β-gallium sesquioxide, substitutional phosphorus impurity at the oxygen site, Cs-symmetric center with net charge +1 at a 3-coordinated oxygen position by r2SCAN meta-GGA -> bond length P-O (at the defect) 1.740 Å, net spin moment 0 μB